Calculated properties

Ba2YAlSe5 (space group P-1, No. 2), substitutional magnesium impurity at the yttrium site by r2SCAN+rVV10 with HSE06 band edges -> emission FWHM at 300 K for electron capture in charge state 0 0.49 eV
NaSbF4 (space group P21/c) by r2SCAN+rVV10 -> formation energy relative to the convex hull 0.0 meV per atom, cohesive energy per atom 3.96 eV atom⁻¹, density ρ 4.17 g/cc, formation energy with SOC -2.710 eV atom⁻¹; vs observed: density 3.83 g/cm³
Tb2FeGa8 (100) (space group P4/mmm, No. 123), Tb2FeGa3-terminated, with 5 Ga beneath by r2SCAN -> work function 3.54 eV
Ti3Al4C6 (10-11) (space group R-3m, No. 166), C-terminated, with Ti and Al beneath by r2SCAN -> outward relaxation of surface C atoms relative to the slab center -0.56 Å